Simulation summary

RPBE gives magnesium incorporated on nickel sites at the Σ9 symmetric tilt GB (plane (221), rotation axis [1-10]) in CsCl-type NiAl (solute coverage 1.35 atoms/nm²) (remark: not checked against measurements; a lower structure may exist) an E_seg at the most stable site vs. the same site type in bulk NiAl (negative if bound) of -0.58 eV.